| Formula | Symmetry | Case | Functional | Remark | Result |
|---|---|---|---|---|---|
| monoclinic ZrO2 | P2_1/c | Cl replacing O next to Sr replacing Zr, charge -2, spin 1/2, on the O site with 3 Zr at a mean 2.09 Å, about C1 symmetry, nucleus: O with 4 Zr at 2.13 to 2.23 Å, 2.15 Å from the atom with the most spin | r²SCAN on HSE06 geometries | - | ¹⁷O quadrupole coupling constant -1.05 MHz; Voronoi spin population of the atom 0.038 electrons |
| diamond cubic Si | - | substitutional Zn dopant next to interstitial Cr, charge -1, spin 5/2, about C3v symmetry, nucleus: Si with 4 Si at 2.36 Å, 4.59 Å from the atom with the most spin, mean of 3 alike | HSE06 | the isotropic part lacks core polarization | ²⁹Si principal hyperfine coupling constant (smallest in magnitude) -3.30 MHz; intermediate-magnitude principal value of the ²⁹Si hyperfine tensor -3.46 MHz; largest-magnitude principal component of A(²⁹Si) -3.95 MHz |
| InF3(01-12) | - | reaction In* + F* + H2O(g) → In(OH)* + HF(g) at a top In atom (originally bonded to 6 F), simulation cell with a 1.17 nm² cross-section parallel to the surface | ωB97M-V//r²SCAN+rVV10 | not checked against measurements | reaction energy for uptake of the ligand 0.06 eV |
| transition state of the gas-phase ligand exchange Al(CH3)2Cl + Si(CH3)3(N(CH3)2) → Al(N(CH3)2)(CH3)Cl + Si(CH3)4 | - | S = 0 pathway | ωB97X-D3(BJ) | - | absolute value of the imaginary frequency 208 1/cm; Al–Si bond length (additional bond between the reactants) 2.77 Å; bond order (Mayer) of the additional Al···Si bonding interaction between the reactants 0.15; Hirshfeld partial charge summed over the first reactant's atoms -0.07 e |
| OH-terminated α-cristobalite SiO2(101) bearing 4.9 single Si–OH groups per square nanometer | - | C atom (in C12H14Y; bonded to 3 C and Y; one of 2 alike) of the adsorbed product of the step O-H* + Y(MeCp)3 → O-Y(MeCp)2* + MeCpH, coverage = 0.61/nm2 | r²SCAN ΔSCF on r²SCAN+rVV10 geometries | not checked against measurements; the product may have lower forms | core-level C 1s binding-energy shift (relative to C bonded to 3 C and Y in gaseous Y(MeCp)3) -0.27 eV; initial-state part of the C 1s shift (relative to C bonded to 3 C and Y in gaseous Y(MeCp)3) 0.19 eV; final-state (screening) part of the C 1s shift (relative to C bonded to 3 C and Y in gaseous Y(MeCp)3) -0.46 eV |
| amorphous In-Zn-O with In:Zn = 2:1 | - | O atom (neighbours In at 2.06 Å (which has 6 O), In at 2.09 Å (6 O), In at 2.12 Å (6 O); 3.69 Å from the defect) at an O vacancy holding one H (charge -1; as H on metal; the missing O was bonded to 2 In and 2 Zn; nearest metals Zn at 2.1 Å, Zn at 2.2 Å, In at 2.5 Å, In at 2.5 Å and In at 3.2 Å) | HSE06 ΔSCF on r²SCAN geometries | not checked against measurements; a learned potential made the glass; the structure isn't a minimum in HSE06; it may ionize in a larger cell; metals trap two of the electrons, and in HSE06 such forms are almost never as stable as charge +1; includes a lasting rearrangement of the glass; without the cell's charged background, about 0.2 eV higher per unit of positive charge | O 1s chemical shift in binding energy, referenced to the average of all O sites in the defect-free film -0.30 eV |
| MgO | Fm-3m | Os on Mg's site, net spin 1 μB at charge +1 and 0 μB at charge 0 | HSE06 | - | ΔQ (+1/0) 1.05 amu^½ Å; ΔR_max between charge states +1 and 0 0.09 Å |
| Mn-doped β-Ga2O3 (C2/m, 8.33% of Ga sites substituted, 3.2×10²¹ cm⁻³) | - | charge-neutral periodic doping, site bonded to 6 oxygen atoms, cell fixed to the undoped r2SCAN lattice, dopant site symmetry m, no spin-orbit interaction | HSE06 on r²SCAN geometries | not checked against measurements; another form is close in energy, and other methods may prefer it; one dopant per cell can't show mixed charge states | number of free charge carriers in the host bands per impurity atom 0.00 |
| MoSi2 | I4/mmm | Co replacing Mo | r2SCAN | not checked against measurements; may not be converged with the cell's size | dissolution energy of Co with elemental bulk Co and Mo as reference states 2.04 eV |
| a shorted capacitor of wurtzite ZnO (0001) between IrAl(110) electrodes | - | 8 cation planes thick, CsCl-type IrAl strained to fit the film, abrupt single-domain model | PBEsol on r²SCAN+rVV10 geometries | the same calculation in HSE06 missed its lab check; the electrode is strained by up to 6.5%; an electrode reconstructed; a band edge is near the Fermi level in r2SCAN+rVV10, so carriers may spill into the film | φBn at the interface where P points from the electrode into the film -0.72 eV; φBn at the interface where P points from the film into the electrode -0.41 eV; Schottky barrier for holes ΦBp (P away from the contact) 1.42 eV; Schottky barrier for holes ΦBp (P toward the contact) 1.12 eV |
| substrate-free Hf0.5Zr0.5O2 film 8 cation layers thick, cut parallel to the (011) plane of the monoclinic P21/c crystal | - | alternating Hf and Zr planes, 3 HF adsorbed per 38 Å² cell on each surface | one-shot HSE06 on r²SCAN+rVV10 orbitals and geometries | not checked against measurements | surface formation energy (mean of both faces, relative to the crystal and free HF at 0 K) -0.86 J m-2; energy above the monoclinic bulk (space group P21/c), with HF referenced to the free molecule at 0 K -253.7 meV per cation; reaction energy per HF taken up by the bare film (negative if exothermic) -1.886 eV |
| H/AlN(0001), with the reaction site excluded from the H coverage | - | reaction GeH4(g) + NH2* → NH(GeH3)* + H2(g) (exchange with a surface group; the two bonds swap partners) at a surface Al atom, three out of four top-layer atoms carry H, as does an Al next to the site, 1.00 nm² simulation cell | ωB97M-V//r²SCAN+rVV10 | not checked against measurements; the surface rearranged as it relaxed | reactant adsorption energy (negative if bound) -0.88 eV; E(separated products) − E(separated reactants) 0.32 eV; reaction energy ΔE, separated reactants → adsorbed products (before desorption) -0.07 eV; E_des (product) 0.39 eV |
| reactant complex of the gas-phase ligand exchange Co(acac)2 + AlH(CH3)2 → CoH(acac) + Al(acac)(CH3)2 | - | quartet; acac: acetylacetonate | ωB97X-D3(BJ) | - | entropy difference ΔS vs. free reactants (298 K, 1 bar) -176.3 J/(mol K); Hirshfeld partial charge summed over the first reactant's atoms 0.30 e; fragment spin population of reactant 1 2.98 |
| substrate-free HfO2 film 5 cation layers thick, cut parallel to the (010) plane of the monoclinic P21/c crystal | - | bare surfaces | r²SCAN+rVV10 | the same calculation in HSE06 missed its lab check; the k-mesh can miss a band edge | E_vac − E_VBM(bulk) averaged over both surfaces 8.24 eV |
| ZnO (wurtzite), Ge content 2.08% of cation sites, compensating cation vacancies 2.08% of cation sites | - | zero external stress, random alloy modelled by one Zn46GeO48 SQS | LDA | not checked against measurements | static dielectric constant in the c-plane, strain-clamped 9.59; static dielectric tensor component ε33 at fixed strain 10.53 |
| hydrogen transfer from SiHCl3* to the Sc/Si-terminated ScSi(010) surface (c < a < b axis convention) to give SiCl3* and H* | - | - | harmonic transition-state theory on RPBE//rev-vdW-DF2 | the path may rise further; it probably has a faster way to split; only an estimate, as no saddle converged; a reactant or product has no intact minimum; further bonds break past the saddle | log10 of the reverse rate constant in s⁻¹ at 300 °C, per site at unit coverages 11.7 |
| Cu3Al | Pmmn | free-standing 0.98 nm diameter [001] nanowire, with the a axis shorter than b, 28 atoms per repeat, as Al7Cu21 | RPBE on rescaled r²SCAN geometries | not checked against measurements | energy per atom relative to the bulk crystal at 0 K 0.449 eV atom⁻¹; surface excess energy based on nominal area at 0 K 1.40 J m-2 |
| hydroxylated w-ZnO(0001) with a bridging OH coverage of 5.6 nm⁻² | - | O atom (in C2H5OZn; bonded to C and Zn) of the adsorbed product of the step O-ZnEt* + N2O → O-Zn(OEt)* + N2 (earlier: ZnEt2 binds at O-H and loses Et as C2H6), coverage = 0.92/nm2 | r²SCAN ΔSCF on r²SCAN+rVV10 geometries | its lab check passed, but had no case like this; the slab has an unscreened polarization field; the slab's own field lowers the top's lines by roughly 0.2 eV against the substrate's; the product may have lower forms | O 1s binding energy (referenced to the vacuum level of the adsorbate-free surface, calibrated to one measured line) 533.70 eV; ΔEB(O 1s) relative to the substrate line 0.43 eV; initial-state contribution to the O 1s core-level shift relative to the substrate peak -0.68 eV |
| a-In–Ga–Zn–O with cation ratio In:Ga:Zn = 4:1:1 | - | O atom (neighbours In at 2.09 Å (which has 5 O), In at 2.10 Å (5 O), In at 2.13 Å (5 O), In at 2.26 Å (5 O); 2.72 Å from the defect) at an O vacancy (charge 0; the missing O was bonded to 3 In and 2 Zn; nearest metals In at 1.5 Å, In at 2.3 Å, In at 2.4 Å, Zn at 2.4 Å and Zn at 2.5 Å) | LAK ΔSCF on r²SCAN geometries | not checked against measurements; a learned potential made the glass | O 1s chemical shift in binding energy, referenced to the average of all O sites in the defect-free film 0.54 eV |
| Ta5N6 | P6_3/mcm | interstitial vanadium | optB86b-vdW on r²SCAN geometries | not checked against measurements | E_sol(V) vs. bulk V 0.95 eV |
| bare θ-TaN(0001), ending in Ta | - | ordered monolayer of the amine C8H19N (R-NH2 → RNH2*, R = octyl), molecules packed at 5.38 per nm², 2 to a cell | BEEF-vdW on rev-vdW-DF2 geometries | not checked against measurements; the uncoated surface has a lower, rebuilt form | ΔE_rxn per molecule (vs uncoated surface + gas, negative if favourable) -1.04 eV |
| H3PO4-mediated Sc–O bond scission in the Sc2O3 model cluster Sc(OH)F(H2O)-OSc(OH)2(H2O) in water | - | extra explicit waters: 3, etchant: 1 M, path: new group binds to the metal first | PBE0-D3(BJ)/SMD//B3LYP-D4 | this method missed its lab check; includes the metal's uptake of water; the metal may hold too few waters; forms with a further bridge, which can be much lower, were left out | relative Gibbs energy of the pre-reactive complex (25 °C, separated reactants as zero) -112.0 kJ/mol; activation free energy from the separated reactants to the first transition state (Sc–O bond formation) at 25 °C -101.2 kJ/mol; relative free energy ΔG of IM1 at 25 °C (bond still intact, new ligand other than water at the metal centre, separated reactants taken as zero) -135.4 kJ/mol; Gibbs energy at 25 °C of the second transition state, where the scandium–oxygen bond forms, referenced to infinitely separated reactants -117.7 kJ/mol; ΔG of the second intermediate vs. separated reactants (bond intact, new ligand other than H2O on the metal, 25 °C) -137.8 kJ/mol; ΔG‡ for Sc-O bond cleavage via TS3 measured from the separated reactants at 25 °C -88.1 kJ/mol |
| adsorbate-free 4H-SiC(11-20) surface | - | Ga atom (in C2H6Ga; bonded to 2 C, and to C of the surface) of reacted GaMe3 (split into C2H6Ga (on C) and CH3 (on Si)), coverage = 0.93/nm2 | r²SCAN ΔSCF on r²SCAN+rVV10 geometries | not checked against measurements; other products may be lower | ΔEB(Ga 2p3/2) with Ga bonded to 3 C in gas-phase GaMe3 as zero -0.50 eV; initial-state component of the Ga 2p3/2 core-level shift (CLS) with respect to Ga bonded to 3 C in the free GaMe3 molecule 1.54 eV; ΔBE_FS of Ga 2p3/2 relative to Ga bonded to 3 C in gaseous TMGa -2.04 eV |
| bare Si0.5Ge0.5(100), with buckled dimers (p(2×2)) | - | C atom (bonded to H, 2 C and Ru; one of 5 alike) of intact adsorbed Ru(EtCp)2, coverage 0.82 per nm² | r²SCAN ΔSCF on r²SCAN+rVV10 geometries | its lab check passed, but had no case like this; one random arrangement of the alloy; partly dissociated, with a bond stretched by over 18% | C 1s binding energy (referenced to the vacuum level of the adsorbate-free surface, calibrated to one measured line) 289.90 eV |
| gas-phase dissociative ionization e⁻ + CoCp(SMe2) → Co(SMe2)⁺ + Cp + 2 e⁻ | - | - | B2GP-PLYP-D3(BJ)//ωB97X-D3(BJ) | not checked against measurements | reaction threshold energy from thermochemistry at 0 K 9.46 eV |
| outward diffusion of N at the Si/Ti-terminated Ti5Si3(0001) surface | - | the most weakly bound atom of an adsorbed layer of 4.2 N atoms/nm² (2 per cell), with the others left on the surface, from its most stable site up to 2.15 Å deep to that on the surface | BEEF-vdW + harmonic transition-state theory on rescaled rev-vdW-DF2 geometries and vibrations | not checked against measurements; a whole plane shifted sideways, so it may depend on the slab's size; a lower route may have been missed; rough, as the saddle is mainly a motion of other atoms | common logarithm of the first-order rate constant (s⁻¹) at 200 °C -20.4; common logarithm of the first-order rate constant (s⁻¹) at 300 °C -14.5; common logarithm of the first-order rate constant (s⁻¹) at 400 °C -10.4 |
| Ru2Al3 | I4/mmm | Y replacing Ru | r2SCAN | not checked against measurements | dissolution energy of Y with elemental bulk Y and Ru as reference states 2.85 eV |
| clean Cu(111) | - | band of the antisymmetric Cu-O stretch of O bonded to three Cu (2 modes per cell) at the reacting site after the step MoO2Cl2 → MoOCl2* + O*, cell covering 0.9 square nanometres | PBEsol | not checked against measurements; the product may have lower forms | infrared band strength per cell for out-of-plane polarisation 0.0 km/mol |
| amorphous In-Zn-O with In:Zn = 1:1 | - | Zn atom (neighbours O at 1.92, 1.95 and 1.99 Å; H at 1.62 Å; nearest metal Zn at 2.92 Å; 1.62 Å from the defect) at an O vacancy holding two H (charge 0; as two H on metals; the missing O was bonded to 3 In and 1 Zn; nearest metals Zn at 1.9 Å, In at 2.1 Å, In at 2.2 Å, In at 2.8 Å and In at 3.0 Å) | r2SCAN | such values missed their lab check; a learned potential made the glass | nuclear quadrupole coupling constant C_Q of ⁶⁷Zn -20.2 MHz; electric field gradient asymmetry parameter 0.51 |
| clean Ag(111) surface after uptake of 4.6 Br atoms/nm² | - | reaction Br(g) → Br(surface), simulation cell with a 0.86 nm² cross-section parallel to the surface | r²SCAN+rVV10 | this method missed its lab check | coverage-averaged reaction energy, 0 → this coverage -3.14 eV |
| a 5-atom Mg cluster on bare InP(110) | - | lowest form found, unreacted with the surface | PBEsol | the same calculation in r2SCAN+rVV10 missed its lab check; the intact adatom is only metastable; a larger cell may hold a lower, longer shape; rests on an intact structure that is metastable against reacting with the surface; the flat form isn't level | energy required to detach a single atom from the cluster onto the bare surface as an isolated adatom 0.57 eV |
| a-In–Ga–Zn–O with cation ratio In:Ga:Zn = 1:2:1 | - | O atom (bonded to 1 In and 2 Ga at 1.86 to 2.08 Å), pristine structure from quench run 6 | LAK on r²SCAN geometries | such values missed their lab check; a learned potential made the glass | oxygen-17 quadrupolar coupling C_Q 4.32 MHz |